Calculated properties

the gas-phase protolysis TaBr5 + CH3SH → Ta(CH3S)Br4 + HBr by transition-state theory with Eckart tunneling on ωB97M-V//ωB97X-D3(BJ) (remark: this method missed its lab check on rates) → common logarithm of the high-pressure limiting rate coefficient in cm³ molecule⁻¹ s⁻¹ at 100 °C -18.0, common logarithm of the high-pressure limiting rate coefficient in cm³ molecule⁻¹ s⁻¹ at 200 °C -17.3, common logarithm of the high-pressure limiting rate coefficient in cm³ molecule⁻¹ s⁻¹ at 300 °C -16.7, common logarithm of the high-pressure limiting rate coefficient in cm³ molecule⁻¹ s⁻¹ at 400 °C -16.4
gas-phase oxidative insertion of Rh(cod)(acac) into CH₃OH to form RhH(CH₃O)(cod)(acac), acac: acetylacetonate, cod: 1,5-cyclooctadiene by transition-state theory with Eckart tunneling on ωB97M-V//ωB97X-D3(BJ) (remark: this method missed its lab check on rates; may be far slower at low pressure) → common logarithm of the high-pressure limiting rate coefficient in cm³ molecule⁻¹ s⁻¹ at 100 °C -37.4, common logarithm of the high-pressure limiting rate coefficient in cm³ molecule⁻¹ s⁻¹ at 200 °C -32.7, common logarithm of the high-pressure limiting rate coefficient in cm³ molecule⁻¹ s⁻¹ at 300 °C -29.6, common logarithm of the high-pressure limiting rate coefficient in cm³ molecule⁻¹ s⁻¹ at 400 °C -27.3
the gas-phase protolysis B(CH3)3 + HI → BI(CH3)2 + CH4 by transition-state theory with Eckart tunneling on CCSD(T)//ωB97X-D3(BJ) (remark: the same calculation in ωB97M-V missed its lab check on rates; its basis overbinds saddles with such heavy atoms, so the barrier is probably too low) → common logarithm of the high-pressure limiting rate coefficient in cm³ molecule⁻¹ s⁻¹ at 100 °C -23.3, common logarithm of the high-pressure limiting rate coefficient in cm³ molecule⁻¹ s⁻¹ at 200 °C -21.2, common logarithm of the high-pressure limiting rate coefficient in cm³ molecule⁻¹ s⁻¹ at 300 °C -19.8, common logarithm of the high-pressure limiting rate coefficient in cm³ molecule⁻¹ s⁻¹ at 400 °C -18.7
homogeneous gas-phase protolytic reaction between WOF₄ and CH₃CH₂OH producing WO(CH₃CH₂O)F₃ and HF by transition-state theory with Eckart tunneling on PBE0-D3(BJ)//ωB97X-D3(BJ) (remark: the same calculation in ωB97M-V missed its lab check on rates; overstated, as the saddle lies below the reactants) → common logarithm of the high-pressure limiting rate coefficient in cm³ molecule⁻¹ s⁻¹ at 100 °C -14.1, common logarithm of the high-pressure limiting rate coefficient in cm³ molecule⁻¹ s⁻¹ at 200 °C -14.2, common logarithm of the high-pressure limiting rate coefficient in cm³ molecule⁻¹ s⁻¹ at 300 °C -14.3, common logarithm of the high-pressure limiting rate coefficient in cm³ molecule⁻¹ s⁻¹ at 400 °C -14.3